DFT results

1. the reactant complex of the gas-phase ligand exchange TaI5 + SiH(CH3)3 → TaHI4 + SiI(CH3)3, singlet: ωB97X-D3(BJ) Si-I internuclear distance for the bond formed in going from reactants to products 3.85 Å, MBO of the Si–I bond that forms in the reaction 0.00